Calculated properties

[EAM (force field)] rhombohedral Au-Pb compound Au5Pb (R32): volume = 19 Å³/atom
[OFR2] VRh3 (Pm-3m), -1.5% uniaxial strain along [111]: density of states within about 0.2 eV of the Fermi level = 0.569 states/eV per atom, mean Fermi velocity = 4.983 10⁵ m/s, energy relative to the unstrained cell = 5.027 meV/atom, uniaxial stress, positive in tension = -8.057 GPa
[HSE06] rhombohedral FeAsF6 (R-3) (remark: not the ground state; without LO-TO splitting): top optical phonon = 597 cm-1
[PBEsol] tetragonal rubidium cadmium hydride Rb3CdH5 (I4/mcm), +0.8% (001) biaxial strain: computed band gap = 3.0 eV